Within G0W0@ωB97X-D3(BJ)//ωB97X-D3(BJ), gaseous iPrCp (name: isopropylcyclopentadienyl radical) (remark: not checked against measurements) is found to have a binding energy of the occupied level numbered 19 from the HOMO, degenerate sets counted once of 21.7 eV, a binding energy of the occupied level numbered 20 from the HOMO, degenerate sets counted once of 22.4 eV, a binding energy of the occupied level numbered 21 from the HOMO, degenerate sets counted once of 25.2 eV and a binding energy of the occupied level numbered 22 from the HOMO, degenerate sets counted once of 26.7 eV.